Computed values

Within r2SCAN, Pb2SiSe4 (P2_1/c, No. 14) (+3% uniaxial strain along [001]) is found to have a calculated Eg of 2.05 eV.